Computed values

Formula, Space group, Method, Remark, Formation energy referenced to the P2/m phases of Ti₃RhCo₈ and Ti₃RhIr₈ [meV per atom]
monoclinic Co₅Ir₃RhTi₃, P2/m, mBEEF, doubtful: it includes the strain energy of another functional's geometry, 37.52